Experimentally, NiF2 (tetragonal, P42/mnm) has an ordered moment of 2 μB (for Ni, 23 K). At the GGA-PBEsol level, NiF2 (nickel difluoride) in Cmmm, no. 65 (remark: doubtful: it relaxed to a cell whose proportions differ from the given one's by over 8%) shows a maximum spin magnetic moment on a single atom of 1.584 μ_B.
At the HSE level, the (10-10) surface of CmCl3 in P63/m (6.4 Å film) shows a maximum spin magnetic moment on a single atom of 6.781 μ_B.
According to EV93, Ba2CuSi2O7 in P-42_1m, no. 113 has a maximum spin magnetic moment on a single atom of 0.645 μ_B.
According to LDA+U+SOC, the TiMnO4(001) surface in P2/c, no. 13 (thickness t = 7.3 Å) (remark: not the ground state) has a maximum spin magnetic moment on a single atom of 3.021 μ_B and a maximum absolute site-resolved orbital moment m_orb of 0.027 μ_B.
At the HSE level, the (100) surface of Rb2AgVSe4 in Fddd (5.9 Å film) shows a maximum spin magnetic moment on a single atom of 2.151 μ_B.
At the HSE level, the Ba2CoN2(001) surface in I4/mmm, no. 139 (thickness t = 19.0 Å) shows a maximum spin magnetic moment on a single atom of 0.935 μ_B.
According to vdW-DF, the (11-20) facet of NiF3 (nickel(III) fluoride) in R-3, no. 148 (thickness t = 9.6 Å) has a maximum spin magnetic moment on a single atom of 0.828 μ_B.
At the r²SCAN level, the Ba2CoB2O6(100) surface in C2/m, no. 12 (thickness t = 4.2 Å) (remark: not the ground state) shows a maximum spin magnetic moment on a single atom of 2.586 μ_B.
At the r2SCAN+D3(BJ) level, a neutral indium vacancy defect (site 3 of 4) in In4Al3P5Sb2 in Cm, no. 8 (calculated in a cell of 42 atoms) shows a maximum spin magnetic moment on a single atom of 0.116 μ_B.
According to r2SCAN+rVV10, Re substituting for Ag in AgNCO in P21/m (1 in 8) (remark: doubtful: the result may have an error that comes from the set-up or the analysis) has a maximum spin magnetic moment on a single atom of 2.010 μ_B.
According to HISS, Cs2InCrCl6 in Fm-3m (remark: not the ground state) has a maximum spin magnetic moment on a single atom of 2.919 μ_B.
According to HSE, the LaVOSe2(010) surface in C2/m, no. 12 (thickness t = 7.8 Å) has a maximum spin magnetic moment on a single atom of 2.306 μ_B.